Compound  Case  Functional  Remark  TS energy relative to separated reactants [eV]  Inhibitor-induced shift in transition-state energy (inhibited minus uninhibited surface, each at its best site) [eV]
bare TiN(100) surface  reaction ZrCp(NMe2)3 → Zr(C5H5)(NMe2)2* + NMe2* (ZrCp(NMe2)3 = (cyclopentadienyl)tris(dimethylamido)zirconium) at a full inhibitor layer of butanethiol (bound by BuSH → C4H9S* + ½ H2; 5.6 per nm²), less one molecule per cell,, lateral cell area: 1.78 nm²  rev-vdW-DF2//r²SCAN+rVV10  not checked against measurements; from a constrained structure, not a true saddle; the inhibitors move aside, over an unknown barrier; the reference layer relaxed to a lower form  5.19  6.32